Computed values

* TaVNb<sub>2</sub>O<sub>10</sub> (P1, No. 1): PET-MAD-S 1.6+D3(BJ) (machine-learned potential) Hill-averaged shear modulus G<sub>H</sub> 48.90 GPa, Hill Young's modulus E<sub>H</sub> 130.5 GPa, max. Γ phonon freq. (computed cell) 976.3 cm^-1, mixing energy relative to TaNbO<sub>5</sub> and VNbO<sub>5</sub> in the Cm structure 19.06 meV/atom, ν<sub>VRH</sub> 0.334, polycrystalline longitudinal elastic wave velocity v<sub>l</sub> 6.183 km/s
* Ti<sub>4</sub>SnGeO<sub>12</sub> (C222, No. 21): HSE06 calculated bandgap 5.2 eV
* Sn<sub>2</sub>SiGeO<sub>8</sub> (P1, No. 1): SevenNet-0 (machine-learned potential) Hill-averaged shear modulus G<sub>H</sub> 12.16 GPa, Hill Young's modulus E<sub>H</sub> 29.65 GPa, max. Γ phonon freq. (computed cell) 981.0 cm^-1, mixing energy relative to SnSiO<sub>4</sub> and SnGeO<sub>4</sub> in the C2 structure 3.301 meV/atom
* Cs4Bi2AsCl3 (Cm): MACE-MPA-0 (machine-learned potential) enthalpy of formation -1.1 eV/atom
* AuCu3-type LaSn<sub>3</sub>: PBE (remark: doubtful: the average over energy may be far from the value at the Fermi level itself, and can even change the other way) mean density of states in a window of roughly ±0.4 eV centred on E<sub>F</sub> 0.585 states/eV per atom
* WSiC<sub>2</sub> (R3m, No. 160), (11-20)-oriented surface, thickness t = 9.3 Å: WC (remark: doubtful: it includes the strain energy of another functional's geometry) surface energy per unit area 2.3 J m-2
* GaBPAs (P3m1, No. 156), neutral point defect As<sub>B</sub>, 36-atom supercell, elemental reference states: PBEsol formation energy 0.7 eV
* Nb3WSi8 (Immm), neutral Si vacancy (site 1 of 3), 36-atom cell, from the pure elements: r2SCAN formation energy 2.9 eV
* Si2CGe (Cm), As substituting for Ge (site 3 of 4), 1 in 8: r2SCAN (remark: doubtful: it includes the strain energy of another functional's geometry) substitutional energy 0.3 eV
* Mg<sub>2</sub>ZnO<sub>3</sub> (Immm, No. 71), (001)-oriented surface, thickness t = 18.1 Å: SCAN CBM depth below vacuum 2.7 eV
* MnZn (Pm-3m, No. 221), (110)-oriented surface, thickness t = 6.2 Å: PBEsol net spin moment 1.7 Bohr magnetons per atom
* rutile SnO2 (P42/mnm), (100) surface, 4.8 Å film: rigid-ion Morse (force field) surface energy per unit area 2.2 J m-2